With r2SCAN with HSE06 band edges, we obtain for an O monovacancy in orthorhombic-I HfO2 (Pbca, no. 61) (8c site (0.0, 0.02, 0.74)) (remark: further charges may be stable) a transition level ε(2+/+) measured from the VBM of 3.77 eV, a transition level ε(2+/+) measured down from the CBM of 2.20 eV, a transition level ε(+/0) measured from the VBM of 3.90 eV, a transition level ε(+/0) measured down from the CBM of 2.07 eV, a transition level ε(0/-) measured from the VBM of 5.40 eV and a transition level ε(0/-) measured down from the CBM of 0.57 eV.

Calculations on a Ni monovacancy in Ni2Sc2O7 (Fd-3m, no. 227) with DFT-HSE06 yield a transition level ε(4+/3+) measured from the VBM of 0.52 eV and a transition level ε(4+/3+) measured down from the CBM of 1.48 eV.

With DD-RSH-CAM, we obtain for a N-for-O substitution in Y4Si2O7S3 (I4_1/amd, no. 141) (on the 8e position, fractional coordinates 0, 0.25, 0.15) a transition level ε(+/-) measured from the VBM of 1.42 eV and a transition level ε(+/-) measured down from the CBM of 2.77 eV.

Calculations on an In-for-Cd substitution in ordered Mg0.5Cd0.5O (Cm, no. 8) (site 2a: 0.51 0 0.51) with r2SCAN with HSE06 band edges yield a transition level ε(+/0) measured from the VBM of 2.36 eV and a transition level ε(+/0) measured down from the CBM of 0.06 eV.

With PBE0, we obtain for a Li-for-Al substitution in 2H-AlN a transition level ε(+/0) measured from the VBM of 0.85 eV, a transition level ε(0/-) measured from the VBM of 1.47 eV and a transition level ε(-/2-) measured from the VBM of 2.18 eV.

Calculations on W vacancy in wolframite-type MgWO4 (P2/c) with r2SCAN with HSE06 band edges (remark: further charges may be stable) yield a transition level ε(3-/6-) measured from the VBM of 3.92 eV and a transition level ε(3-/6-) measured down from the CBM of 0.93 eV.

Calculations on F vacancy in C32H22F10N2O6 (P-1) (site 2i at 0.4 0.01 0.69) with DD-RSH-CAM yield a transition level ε(+/0) measured from the VBM of 1.72 eV, a transition level ε(+/0) measured down from the CBM of 3.59 eV, a transition level ε(0/-) measured from the VBM of 3.29 eV and a transition level ε(0/-) measured down from the CBM of 2.02 eV.

Calculations on a Pm-for-Cu substitution in Cu2ZnSnS4 (I-4, no. 82) (2c site (0, 0.5, 0.25)) with r2SCAN with HSE06 band edges (remark: further charges may be stable; 4f levels left out) yield a transition level ε(2+/0) measured from the VBM of 0.98 eV and a transition level ε(2+/0) measured down from the CBM of 0.33 eV.

With r2SCAN with HSE06 band edges, we obtain for a Li-for-Mg substitution in MgGa2GeN4 (I-42m, no. 121) (remark: further charges may be stable) a transition level ε(0/-) measured from the VBM of 0.90 eV and a transition level ε(0/-) measured down from the CBM of 2.53 eV.

With r2SCAN+rVV10 with HSE06 band edges, we obtain for an O-for-I substitution in Ca8AsP3I4 (R-3m, no. 166) (on the 9d position, fractional coordinates 0.5, 0, 0.5) (remark: further charges may be stable) a transition level ε(0/-) measured from the VBM of 0.62 eV and a transition level ε(0/-) measured down from the CBM of 1.65 eV.

Calculations on N on O's site in Cu2WO4 (P-1) (site 2i at 0.13 0.66 0.6) with DFT-HSE06 (remark: further charges may be stable) yield a transition level ε(0/-) measured from the VBM of 0.62 eV and a transition level ε(0/-) measured down from the CBM of 1.72 eV.

With r2SCAN+rVV10 with HSE06 band edges, we obtain for As vacancy in CaAl2Si2-type BaMg2As2 (P-3m1) (remark: further charges may be stable) a transition level ε(2+/+) measured from the VBM of 0.43 eV, a transition level ε(2+/+) measured down from the CBM of 1.24 eV, a transition level ε(+/0) measured from the VBM of 1.64 eV and a transition level ε(+/0) measured down from the CBM of 0.03 eV.